Calculated properties

SnSc₄GeN (space group Cmcm) by DFT-r2SCAN => plasma energy 1.95 eV, r.m.s. Fermi speed 2.00 ×10⁵ m/s, product of resistivity and mean free path 28.4 ×10⁻¹⁶ Ω m², smallest intraband plasma frequency 1.85 eV, maximum plasma frequency 2.02 eV, ρ × λ (best axis) 26.7 ×10⁻¹⁶ Ω m²